{"compound": "Hf2Pd2Zn3", "space_group": "C2/m", "method": "r2SCAN meta-GGA", "electronic density of states N(EF) with SO coupling [per eV per atom]": 0.42}
{"compound": "ordered PtIn0.5Al0.5", "space_group": "Pmmm", "method": "r2SCAN meta-GGA", "electronic density of states N(EF) with SO coupling [per eV per atom]": 0.26}